Simulation summary

We ran r2SCAN+rVV10 on one O atom on free-standing monolayer 1H-WSe2 with two Se vacancies, one in each face and as close as they can be (remark: bonds of the sheet break open; only between two bound sites, not for getting free; assumes that the spin changes freely; leaving the opening costs more) and found that its ZPE correction to E_a for passing through the sheet, from the adsorbed configuration is -0.04 eV.